First-principles data

| crystal | space group | system | method | result |
|---|---|---|---|---|
| Zn₂Sn₃O₈ | C2/m | for T = 300 K | r2SCAN | κph ∥ a 12 W m-1 K-1; b-axis lattice thermal conductivity 22 W m-1 K-1; κL along c 24 W m-1 K-1 |
| FeAl₆ | Cmcm | - | r2SCAN | dω/dP of the highest-frequency phonon 5.7 cm-1/GPa; Grüneisen constant of the highest-frequency vibration 1.43; minimum phonon Gruneisen parameter with a low-frequency cutoff of 50 cm-1 0.6; bulk modulus B 118 GPa |